{"compound": "Zn₅Al₃CrTa₃N₁₂", "space_group": "Pc", "method": "DFT (r2SCAN)", "computed Eg [eV]": 0.20}
{"compound": "AgCuGeS₃", "space_group": "Cc", "method": "r2SCAN+rVV10", "computed Eg [eV]": 0.46}
{"compound": "Ge7Si", "space_group": "R3m", "method": "DD-RSH-CAM with spin-orbit coupling", "computed Eg [eV]": 0.73}
{"compound": "SiO₂", "space_group": "R3̄c", "method": "hybrid DFT (HSE06)", "computed Eg [eV]": 7.59, "experimental value": "SiO2 (phase not stated): band gap = 9.0 eV (300 K)"}
{"compound": "InAlO₃", "space_group": "P6₃/mmc", "method": "hybrid DFT (HSE06)", "computed Eg [eV]": 4.11}
{"compound": "GaAl₂BC₃", "space_group": "P6₃/mmc", "method": "r2SCAN+rVV10", "computed Eg [eV]": 1.63}
{"compound": "Ge₉Se₂", "space_group": "P3̄m1", "method": "DD-r2SCANH with spin-orbit coupling", "computed Eg [eV]": 0.54}
{"compound": "Ca8Cd2As2S7", "space_group": "R-3m", "method": "r2SCAN+rVV10", "computed Eg [eV]": 1.03}